reaction Ni(tmeda)Cl2(g) + 4 SiH3Cl(g) → NiSi(s) + tmeda(g) + 3 SiCl2(g) + 6 H2(g), tmeda: tetramethylethylenediamine; ωB97M-V with measured sublimation enthalpies and rev-vdW-DF2's formation energy of the solid (remark: this method missed its lab check); reaction enthalpy at 298 K: 2.60 eV
180° (010) wall between ferroelectric domains of Pca21 orthorhombic ZrO2, unflipped tetragonal pattern, half-cell-shifted polar layers, under +1.5% (a) and 0% (b) strain orthogonal to the polar axis; DFT-PBEsol (remark: not checked against measurements); wall energy: 262.5 mJ/m²; barrier for the whole wall to move one step (with oxygen staying in its cation tetrahedron): 64.0 mJ/m²; change in polarization across the wall (with oxygen staying in its cation tetrahedron): 103.1 μC/cm²